Computed values

## rhodium silicide (RhSi) in Pnma, solute Sc atoms, element-rich limits at μ_i = μ_i(pure element) or where a vacancy formation energy reaches zero, other compounds neglected
r2SCAN meta-GGA results
remark: this method missed its lab check; this route is in doubt
equilibrium E_a for Rh-vacancy-assisted diffusion from the ground-state site, Rh-rich: 7.72 eV
Si-rich equilibrium activation enthalpy of diffusion via V_Rh, with its most stable site as the zero of energy: 3.91 eV